DFT results

B2GP-PLYP-D3(BJ)//ωB97X-D3(BJ) predicts that the gas-phase electron-impact dissociative ionization Cd(OH) + e⁻ → OH⁺ + Cd + 2e⁻ (remark: not checked against measurements) has a thermochemical onset at 0 K of 14.25 eV.
CCSD(T)//ωB97X-D3(BJ) gives electron-impact ion-pair formation from gas-phase P(OH) giving P⁺ + OH⁻ (remark: not checked against measurements) a thermochemical onset at 0 K of 12.34 eV.
PBE0-D3(BJ)//ωB97X-D3(BJ) gives the dipolar dissociation (DD) channel e⁻ + HfH4 → H⁻ + [HfH3]⁺ + e⁻ (gas phase) (remark: not checked against measurements) a thermochemical onset at 0 K of 10.00 eV.
CCSD(T)//ωB97X-D3(BJ) predicts that the gas-phase ion-pair formation e⁻ + SiH3(OEt) → SiH2(OEt)⁺ + H⁻ + e⁻ (remark: not checked against measurements) has a thermochemical onset at 0 K of 10.09 eV.
CCSD(T)//ωB97X-D3(BJ) gives the gas-phase dissociative ionization e⁻ + GaMe(NH2) → Ga(NH2)⁺ + CH3 + 2 e⁻ (remark: not checked against measurements) a thermochemical onset at 0 K of 9.67 eV.
r²SCAN-D4//ωB97X-D3(BJ) predicts that SH⁻ formation from gaseous Se(SH)2 by electron-induced ion-pair dissociation, leaving Se(SH)⁺ (remark: not checked against measurements; a ground state's spin is unsure) has a thermochemical onset at 0 K of 8.95 eV.
r²SCAN-D4//ωB97X-D3(BJ) predicts that the gas-phase dissociative ionization e⁻ + In(vinyl)2 → In(vinyl) + C2H3⁺ + 2 e⁻ (remark: not checked against measurements) has a thermochemical onset at 0 K of 10.11 eV.
r²SCAN-D4//ωB97X-D3(BJ) gives the gas-phase dissociative ionization e⁻ + tBu-dad → (CH3)3CNCHCNC(CH3)3 + H⁺ + 2 e⁻ (parent molecule: 1,4-di-tert-butyl-1,4-diazabutadiene) a thermochemical onset at 0 K of 17.32 eV.
r²SCAN-D4//ωB97X-D3(BJ) gives the gas-phase dissociative electron attachment e⁻ + WHF → WH + F⁻ (remark: not checked against measurements) a thermochemical onset at 0 K of 2.39 eV.
ωB97M-V//ωB97X-D3(BJ) predicts that the gas-phase ion-pair formation e⁻ + SeMeBr → SeBr⁻ + CH3⁺ + e⁻ (remark: not checked against measurements) has a thermochemical onset at 0 K of 9.86 eV.
PBE0-D3(BJ)//ωB97X-D3(BJ) gives the gas-phase DI channel e⁻ + GaHF2 → 2e⁻ + GaF2⁺ + H (remark: not checked against measurements) a thermochemical onset at 0 K of 12.55 eV.
r²SCAN-D4//ωB97X-D3(BJ) predicts that the gas-phase ion-pair formation e⁻ + HfCpH2 → HfH2⁺ + Cp⁻ + e⁻ (remark: not checked against measurements) has a thermochemical onset at 0 K of 10.10 eV.
ωB97M-V//ωB97X-D3(BJ) gives the gas-phase dissociative electron attachment e⁻ + TiMe3 → TiMe2⁻ + CH3 (remark: not checked against measurements; spin-contaminated) a thermochemical onset at 0 K of 2.20 eV.
ωB97M-V//ωB97X-D3(BJ) gives the gas-phase dissociative electron attachment e⁻ + AlMe2(NH2) → AlMe2⁻ + NH2 (remark: not checked against measurements) a thermochemical onset at 0 K of 3.84 eV.
CCSD(T)//ωB97X-D3(BJ) gives the gas-phase ion-pair formation e⁻ + SnHCl2 → SnCl2⁺ + H⁻ + e⁻ (remark: not checked against measurements) a thermochemical onset at 0 K of 10.28 eV.
CCSD(T)//ωB97X-D3(BJ) gives the gas-phase dissociative ionization e⁻ + GaEtCl2 → GaEtCl + Cl⁺ + 2 e⁻ (remark: not checked against measurements) a thermochemical onset at 0 K of 17.29 eV.